First-principles data

At the HSE level, As replacing Si paired with a missing C atom in 4H-silicon carbide (4H polytype, charge +2, spin 1/2, on the hexagonal site of C and the hexagonal site of Si, about C3v symmetry, nucleus: Si with 4 C at 1.87 to 1.93 Å, 5.33 Å from the atom with the most spin, mean of 6 alike) shows a ∫(ρ↑ − ρ↓) dV over the atom's Voronoi cell of 0.002 electrons. According to DD-PBE0 on HSE06 geometries, interstitial Zr in silicon (Si) (charge +1, spin 3/2, about Td symmetry, nucleus: Si with 4 Si at 2.35 to 2.36 Å, 8.06 Å from the atom with the most spin, mean of 24 alike) has a ∫(ρ↑ − ρ↓) dV over the atom's Voronoi cell of 0.005 electrons. At the DD-PBE0 on HSE06 geometries level, interstitial Fe in β-silicon nitride (charge 0, spin 1, about S6 symmetry, nucleus: Si with 4 N at 1.73 to 1.74 Å, 4.53 Å from the atom with the most spin, mean of 6 alike) shows a ∫(ρ↑ − ρ↓) dV over the atom's Voronoi cell of -0.002 electrons. At the PBEsol on HSE06 geometries level, F replacing O paired with F replacing O in baddeleyite-type hafnium oxide (charge -1, spin 1/2, on the O site with 3 Hf at a mean 2.08 Å and the O site with 3 Hf at a mean 2.08 Å, about C1 symmetry, nucleus: F with 2 Hf at 2.16 to 2.17 Å, 1 F at 2.28 Å and 2 O at 2.44 to 2.47 Å, part of the defect, 2.96 Å from the atom with the most spin) shows a ∫(ρ↑ − ρ↓) dV over the atom's Voronoi cell of 0.007 electrons.